Q: What does rev-vdW-DF2 give for bond cleavage in NH$_3$* yielding NH$_2$* and H* on the (0001) facet of Ru after preadsorption of 1.3 C5H4Et per nm² (supercell area of 1.59 nm²) (remark: not checked against measurements)?
A: The reaction energy relative to isolated adsorbed species, without coadsorbate interactions is -0.21 eV.